Computed values

thermal ALD of WSi2 on Si-terminated tetragonal WSi2(112) from WCl6, then Si2H6, doses: 10 Pa for 2 s then 100 Pa for 10 s, with 5 s purges by a mean-field microkinetic model on rev-vdW-DF2 (worse than guessing on published processes) (remark: this model missed its lab check; some by-products' volatility is assumed; whether it grows is reversed if a metal atom can join or leave the film with one halogen; saturation is unsure, as dense layers rebuild the surface; no growth of WSi2; that may be false, as this functional puts deposition too far uphill) → net Si growth per cycle (200 °C) 0.00 atoms/nm², net W growth per cycle (200 °C) 0.00 atoms/nm²
thermal ALD of TiSi2 on Si-terminated C54-TiSi2(111) from Ti(N(CH3)2)3Cp, then Si3H8, doses: 10 Pa for 2 s then 100 Pa for 10 s, with 5 s purges by a mean-field microkinetic model on r²SCAN+rVV10//rev-vdW-DF2 (worse than guessing on published processes) (remark: this model missed its lab check; the model has no sink for the precursor's carbon, so any that stays limits growth; saturation is unsure, as dense layers rebuild the surface; no growth of TiSi2, with solid SiC favoured; that may be false, as this functional puts deposition too far uphill) → net Si growth per cycle (400 °C) 0.00 atoms/nm², net Ti growth per cycle (400 °C) 0.00 atoms/nm²
thermal ALD of TaSi2 on Si-terminated TaSi2(10-12) from Ta(CH3)3Cl2, then Si2H6, doses: 10 Pa for 2 s then 100 Pa for 10 s, with 5 s purges by a mean-field microkinetic model on RPBE//rev-vdW-DF2 (worse than guessing on published processes) (remark: this model missed its lab check; the model has no sink for the precursor's carbon, so any that stays limits growth; saturation is unsure, as dense layers rebuild the surface; no growth of TaSi2; that may be false, as this functional puts deposition too far uphill) → net Si growth per cycle (400 °C) 0.00 atoms/nm², net Ta growth per cycle (400 °C) 0.00 atoms/nm²